First-principles data

With HSE06, we obtain for tetragonal magnesium cadmium zinc selenide Mg2CdZn2Se5 [I-4m2, no. 119] (uniaxially strained by +3.6% along [100]) an atomic volume of 25.8 A^3/atom.